Q: What does transition-state theory on r2SCAN+rVV10 give for the reaction O-H* + Ru(EtCp)2 → O-Ru(EtCp)* + EtCpH (Ru(EtCp)2 = bis(ethylcyclopentadienyl)ruthenium) at a full inhibitor layer of pivalic acid (bound by tBuCOOH + OH* → C5H9O2* + H2O; 2.8 per nm²), less one molecule per cell, on amorphous SiO2 with 4.1 OH per nm² (1.45 nm² cell, gas at 10 Pa) (remark: not checked against measurements; an unconfirmed saddle; one patch of a glass that a learned potential made; the separated products may be too high; the slab has a lower form; with estimated vibrations)?
A: The log10(r_net / s⁻¹) per site at 150 °C, competing reactions neglected is -20.2, the log10(r_net / s⁻¹) per site at 250 °C, competing reactions neglected is -16.1 and the log10(r_net / s⁻¹) per site at 350 °C, competing reactions neglected is -13.4.

Task: estimate the DFT-r2SCAN result for the Σ67 (337)[1-10] symmetric tilt grain boundary in diamond-cubic Ge (remark: not checked against measurements; a lower structure may exist; may depend on the cell's size).
Answer: ideal work of separation referenced to relaxed pristine surfaces 1.85 J/m^2